When the (100) surface plane of MgOY$_3$ in Pm-3m is calculated with r2SCAN (remark: on the Y2O side of (100), nearest to Y), the r2SCAN activation energy for dissociation of adsorbed H$_2$ is 0.25 eV, the r²SCAN co-adsorption energy of adjacent H$_2$ fragments is -2.25 eV and the r2SCAN transition-state energy for H$_2$ dissociation is -0.06 eV. We ran r2SCAN on Hf5CrSb2 in I4/mcm and found that its E$_{form}$ is -0.40 eV/atom. When Al$_5$Cu$_5$Pr$_2$ in Pmmm is calculated with r2SCAN, the mean E$_{vac}$ for a set of vacancies is 0.87 eV. When InNi$_4$Sb$_{12}$ in Im-3 is calculated with r²SCAN+rVV10, the volumetric mass density is 7.68 g/cm^3, the decomposition energy ΔE$_d$ (compound minus competing phases) is 54 meV atom⁻¹, the cohesive energy is 3.37 eV/atom and the D(E$_F$) is 0.57 per eV per atom.